Simulation summary

Interstitial Au in zinc-blende AlP in F-43m was studied in DFT-r2SCAN, where its distance from the Au atom to its nearest neighbour, P (charge +1) equals 2.40 Å.